DFT results

Q: What does a mean-field microkinetic model on r²SCAN+rVV10//rev-vdW-DF2 (worse than guessing on published processes) give for thermal ALD of Ir on Ir(111) from Ir(C2H4)2(acac), then Si2H6 (doses: 10 Pa for 2 s then 100 Pa for 10 s, with 5 s purges, acac: acetylacetonate) (remark: this model missed its lab check; the model has no sink for the precursor's carbon, so any that stays limits growth; no growth of Ir, with solid SiC favoured; that may be false, as this functional puts deposition too far uphill)?
A: The net growth per cycle (GPC) of Ir at 200 °C is 0.00 atoms/nm² and the net growth per cycle (GPC) of Ir at 300 °C is 0.034 atoms/nm².